DFT results

| crystal | space group | system | theory | remark | result |
|---|---|---|---|---|---|
| BaGeN2 | #64 | - | r²SCAN | - | calculated density 5.96 g/cm³; energy above the lowest-energy combination of other phases -85 meV per atom; E_coh per atom 4.56 eV per atom |
| thallium bismuth oxide (TlBiO2) | #13 | - | r²SCAN | - | magnetic moment 0.00 Bohr magnetons per atom |
| CoCr(BO3)2 | R-3 | temperature: 300 | r²SCAN+U | - | r2SCAN+U BTE 4ph share of heat-carrying phonon scattering at T = 300 K 2.3 %; phonon mean free path at 50% cumulative lattice thermal conductivity at 300 K (BTE, r2SCAN+U) 78.2 nm |
| Sb2Te3 | Pnma | temperature: 600, carriers: electrons, doping: 19 | r²SCAN | - | AMSET input high-frequency relative permittivity 24.9 |
| Ti4Ta4Fe15Si9 | F-43m | - | r²SCAN | - | magnetic moment 0.03 Bohr magnetons per atom |
| TaK2AsO6 | #225 | - | r²SCAN | - | modulus of rigidity (G) 148 GPa; E-modulus 357 GPa |
| Rb2TeS2 | #36 | (0 0 1) face | r²SCAN+rVV10 | - | γ_surf 0.31 J m⁻² |
| Nb4C3Br2 | P-3m1 | spin-orbit: if heavy | isotropic Eliashberg theory in r²SCAN | - | superconducting transition temperature from isotropic Eliashberg theory 5.2 K |
| NHF6 | R3m | - | r²SCAN+rVV10 | - | volume 10.3 A^3/atom |
| CH2O2F2·HF | #2 | - | r²SCAN+rVV10 | - | energy above the lowest-energy combination of other phases 81 meV per atom |
| Rb3As4OCl6F7 | #1 | - | HSE06 | - | calculated E_g (direct) 5.05 eV; calculated energy gap including spin-orbit interaction 5.03 eV; calculated density 2.62 g/cm³; energy above the lowest-energy combination of other phases 19 meV per atom |
| Fe2CoNi | Fm-3m | (211) surface | r²SCAN | - | work function φ 4.29 eV |
| ScPt2Ga4 intermetallic | #194 | - | r²SCAN | - | maximum phonon frequency ω_max at the Gamma point (no NAC) 242 cm-1; lowest optical phonon frequency 17 cm-1; frequency of Sc vibrating in phase with its periodic images 188 cm-1 |
| Ru6Ti6AsP5 | #44 | - | r²SCAN | - | calculated density 7.46 g/cm³; energy above the lowest-energy combination of other phases 23 meV per atom; E_coh per atom 5.80 eV per atom; density of states at the Fermi level 0.81 per eV per atom |
| ScCoC2 | P4/nmm | - | r²SCAN | - | calculated energy band gap 0.00 eV |
| cesium mercury cadmium telluride (Cs2Hg2Cd4Te7) | #102 | - | HSE06 | - | calculated energy band gap 1.76 eV |
| Ga2AgSi2AsP4 | #5 | - | Boltzmann equation in the hybrid HSE06 | - | HSE06 BTE fraction of phonon thermal conductivity arising from intermode tunneling at 300 K 1.11 %; ratio of largest to smallest principal lattice thermal conductivity at 300 K from the phonon Boltzmann equation at the HSE06 level 1.07; smallest principal value of the HSE06 BTE lattice thermal conductivity tensor at 300 K 11.78 W/mK; avg. phonon linewidth/frequency (300 K, BTE, HSE06) 0.67 %; direction-averaged lattice thermal conductivity κ_lat at 300 K from the HSE06 phonon BTE 12.07 W/mK; isotropically averaged κ_ph for 50 nm grains at 300 K at the HSE06 level 2.8 W/mK |
| NiWO9P2 | #62 | - | r²SCAN+U, with HSE06's ε∞ | - | maximum zone-center phonon frequency with LO-TO splitting 1245 cm-1; largest principal refractive index 1.86 |
| (NH4)2K10LiZn6RhF28 | P1 | - | HSE06 | - | calculated energy gap including spin-orbit interaction 4.44 eV |
| ordered TaGe0.25Si1.75 | #180 | - | r²SCAN | - | calculated density 9.41 g/cm³; energy above the lowest-energy combination of other phases 22 meV per atom; E_coh per atom 6.12 eV per atom; density of states at the Fermi level 0.32 per eV per atom |
| W2CuGa2Al3 intermetallic | #115 | gap: HSE06, wavelength: 365, period: 100, width: 30, height: 150 | r²SCAN, with independent particles | - | film refractive index at 365 nm 4.26; thin-film extinction coefficient (k) at λ = 365 nm 2.70 |
| Li2La2Y4Ga | I4/mmm | - | r²SCAN | - | calculated density 4.56 g/cm³; energy above the lowest-energy combination of other phases 85 meV per atom; E_coh per atom 3.47 eV per atom; density of states at the Fermi level 0.77 per eV per atom |
| strontium tin sulfide (Sr3Sn4S5) | #166 | - | HSE06 | - | calculated energy band gap 0.75 eV |
| scandium hafnium titanium nitride (Sc5HfTi2N8) | #10 | - | r²SCAN | - | calculated density 5.84 g/cm³; energy above the lowest-energy combination of other phases 18 meV per atom; E_coh per atom 6.75 eV per atom; density of states at the Fermi level 0.24 per eV per atom |
| Na6BaSn2O6 | R-3 | - | r²SCAN | - | electronic dielectric permittivity ε_el (r2SCAN meta-GGA) 3.88 |
| Pr2CuSn4 intermetallic | #62 | - | r²SCAN | 4f levels left out | calculated energy band gap 0.00 eV |
| magnesium lead arsenide (Mg2PbAs2) | #194 | - | r²SCAN+rVV10 | - | volume 24.5 A^3/atom |
| rubidium lithium yttrium chloride (Rb2LiYCl6) | #225 | - | the Bethe-Salpeter equation (on r²SCAN's bands) | - | BSE binding energy of the lowest singlet exciton 1.669 eV; exciton singlet–triplet splitting 184.2 meV; oscillator strength f of the lowest-energy bright exciton, maximized over light polarization 3.4 per nm³; total oscillator strength f_tot of the first bright exciton 3.42 per nm³; energy difference ΔE between the first non-dark singlet state and the lowest singlet state 428 meV; E(first bright exciton) − E(S_1) 428 meV |
| Ba5PdHf4O14 | P4/m | - | r²SCAN+rVV10 | - | volume 14.7 A^3/atom |
| RbSrBi intermetallic | #62 | - | r²SCAN | - | calculated E_g (direct) 1.18 eV |
| ordered Cs2Hg0.5Cd0.5Sn | #12 | - | r²SCAN+rVV10 | - | magnetic moment 0.00 Bohr magnetons per atom |
| lithium copper vanadium sulfide (LiCu2VS4) | #111 | - | r²SCAN | - | formation energy -0.90 eV per atom |